First-principles data

DFT (r2SCAN) run on TiBeSi (P63/mmc) finished: mean atomic volume = 12.6 Å^3/atom
r²SCAN+rVV10 run on tetragonal Th11O12Te10 (I4/mmm) finished: mean atomic volume = 21.1 Å^3/atom
DFT (r2SCAN) run on CsHf10RhZn3Bi4 (P4mm) finished: mean atomic volume = 24.8 Å^3/atom
r²SCAN+rVV10 run on tetragonal perovskite TiSnO3 finished: mean atomic volume = 12.9 Å^3/atom